According to HSE06-D3(BJ)//r2SCAN+rVV10 with a ωB97M-V cluster correction, the reaction Br* + H* → HBr(g) (recombinative desorption) at the two atoms of the upper terrace's last dimer (Si-Br and Ge-H) on stepped Si(001)-(2×1) with rebonded SB steps, H-terminated except at the reaction site (cell cross-section 4.73 nm² parallel to the surface) (remark: not checked against measurements) has an energy change of reaction, final state = separated products of 2.82 eV.